Calculated properties

gaseous GeHMeCl2⁻ (doublet, anion of: dichloro(methyl)germane) was studied in ωB97X-D3(BJ), where its Ge-H distance (center to ligand) equals 1.556 Å, its Ge-C distance equals 1.973 Å, its Ge-Cl distance (center to ligand) equals 2.420 Å, its C-Ge-Cl angle equals 96 degrees, its C-Ge-H angle equals 108 degrees and its Cl-Ge-Cl angle equals 161 degrees.